According to HSE06, Sr2BN2Cl (R-3m) (lattice parameters set to Sr2BN2Br values) has a theoretical smallest valence-to-conduction band gap at the same k-point of 3.775 eV. According to PET-OMat-S (machine-learned potential), Sc3ZrCu2 (P4/mmm) has an atomic volume of 19.3 Å^3/atom. At the LC-ωPBE level, Cu2CaSiSe4 (I-42m) (remark: doubtful: the k-points may have missed a band edge, or a crossing of bands) shows a theoretical band gap E_g of 7.28 eV. According to PBEsol, W2Mo (Cmcm) has an atomic volume of 15.6 Å^3/atom.